[r2SCAN] W5Si3 (I4/mcm): worst-axis ρ0λ = 17.7 ×10⁻¹⁶ Ω m²
[r2SCAN] orthorhombic Y7GaS5 (Cmcm): worst-axis ρ0λ = 34.8 ×10⁻¹⁶ Ω m²
[r2SCAN] rhombohedral KPtF6 (R-3): worst-axis ρ0λ = 95.4 ×10⁻¹⁶ Ω m², spin polarization of the current = -100 %
[r2SCAN] rhombohedral Ca3Cu8Ga (R3m): worst-axis ρ0λ = 19.5 ×10⁻¹⁶ Ω m²